First-principles data

hydroxylated monoclinic ZrO2(-111) facet bearing 4.5 bridging OH groups per square nanometer, reaction O-H* + Mo(MeCp)(CO)2(NO) → O-Mo(CO)2(NO)* + MeCpH (Mo(MeCp)(CO)2(NO) = dicarbonyl(methylcyclopentadienyl)(nitrosyl)molybdenum), 1.33 nm² supercell, gas pressure 10 Pa
functional: transition-state theory on ωB97M-V//r²SCAN+rVV10
remark: r2SCAN+rVV10 missed its lab check on sticking probabilities; with estimated vibrations
Arrhenius parameter Ea for the rate constant from the adsorbed state at 250 °C: 1.46 eV
log10(k/s⁻¹) from the adsorbed state at 250 °C: -1.0
log10 of the backward rate constant (s⁻¹) at 250 °C: 10.2
decadic logarithm of the reaction probability per incident molecule at 250 °C: -9.6